Calculations on an isolated sheet of WSeTe in No. 186 (2 monolayers) with rVV10 (remark: doubtful) yield an electron affinity of 3.43 eV.